First-principles data

| Formula | Symmetry | Functional | Result |
|---|---|---|---|
| LiCdAlTe3 | Cm | HSE06 | calculated bandgap 2.17 eV |
| Cs4Bi2O5 | C2/m | r²SCAN+rVV10 | density 5.98 g cm⁻³; formation energy with respect to competing phases 50 meV atom⁻¹; cohesive energy 3.52 eV/atom |